Simulation summary

Crystal  Case  Functional  Remark  Stable charge across the gap of Si0.75Ge0.25 [e]
an O vacancy near the interface of SiO2 on Si0.75Ge0.25(110) strained to Si  0.7 Å into the amorphous SiO2 from interface 1, at a site bonded to 2 Si  DFT-HSE06  one site in one model; shallow levels aren't counted  0.00
B on Si's site near the interface of pseudomorphic Si0.75Ge0.25 on Si(001)  7.5 Å from interface 1 on the Si side  DFT-r2SCAN  one site in one model; shallow levels aren't counted  -1
oxygen monovacancy in the near-interface region of HfO2/SiO2 on (001) Si0.75Ge0.25 under Si-matched in-plane strain  distance to interface 1: 2.8 Å, in the a-SiO2 that adjoins the (001)-oriented top surface of Si0.75Ge0.25 there  TASK  one site in one model; shallow levels aren't counted  0.00